Computed values

Compound & Case & Method & Remark & Mixing enthalpy ΔH$_{mix}$ with respect to MoSeTe and MoSTe in the same 2D structure [meV/atom] \\
\hline
Mo$_3$SeS$_2$Te$_3$ & free-standing 2D crystal & rSCAN & doubtful: the cell and its end members may not have kept one structure & -3.391 \\
Mo$_4$Se$_3$STe$_4$ & free-standing 2D crystal & PET-OMat-S (machine-learned potential) & doubtful: the cell and its end members may not have kept one structure & -1.097 \\